Formula; Space group; System; Theory; Remark; E_bind for the most energetically favourable geometry found (positive if bound) [eV]
Mo; #229; interstitial C paired with interstitial N, supercell size: 108 sites; PBEsol on rescaled r2SCAN geometries; "not checked against measurements; the interaction reaches far, so further shells and periodic images may matter"; 0.373